Simulation summary

## NiCo₂Si₆ (space group P3̄m1)
DFT (LDA) results
a-axis lattice constant: 3.754 Å
unit-cell edge length c: 9.145 Å

## Nb₂YLaO₈ (space group C2), point defect Zr_Nb (site 2 of 2), 10% Zr doping
DFT (r2SCAN) results
a-axis lattice constant: 7.223 Å
cell length b: 11.25 Å
unit-cell edge length c: 5.166 Å
average distance from the impurity site to the 4 nearest atoms: 2.017 Å
change in cell volume per atom: 0.186 %

## WSTe (space group R3m), sheet, 4 layers thick
PBE+D3(BJ) results
remark: doubtful
E_vac − EF: 5.71 eV

## CdAs (space group Pbca)
rev-vdW-DF2 results
remark: doubtful: it includes the strain energy of another functional's geometry
formation enthalpy: -0.04 eV per atom

## CdIn2O4 (space group Imma), neutral In vacancy (6-fold site), 28-atom cell
DFT-PBEsol results
average outward movement of the atoms coordinating the defect site: 0.212 Å
largest displacement magnitude among host-lattice atoms: 0.242 Å

## Cu₃Co (space group Pm3̄m)
DFT-PBEsol results
remark: doubtful
DOS within ~0.4 eV of EF: 1.096 states/eV per atom
spin polarization P close to the Fermi level: -73.21 %

## TaAgCu₂Se₄ (space group P4̄2m), point defect Mo_Ta, site fraction 1/4
PBE+U results
total spin moment ms of the cell: 1 μB
maximum spin magnetic moment on a single atom: 0.687 μB

## rock-salt cesium chloride(001) surface (space group Fm3̄m), slab thickness = 3.4 Å
PBE+D3 results
E_surf: 0.22 J m⁻²